Calculated properties

HSE06 on r²SCAN geometries gives an O atom (bonded to 1 In, 1 Ga and 1 Zn; 2.76 Å from the defect) at an O vacancy holding one H (charge +1; as H on metal; the missing O was bonded to 1 In, 2 Ga and 1 Zn; nearest metals Ga at 2.0 Å, Ga at 2.0 Å, Zn at 2.1 Å, In at 2.4 Å and Zn at 3.7 Å) in low-density amorphous InGaZnO4 (5.24 g/cm³) (remark: such values missed their lab check; a learned potential made the glass; the structure isn't a minimum in HSE06) a C_Q(¹⁷O) of -2.68 MHz.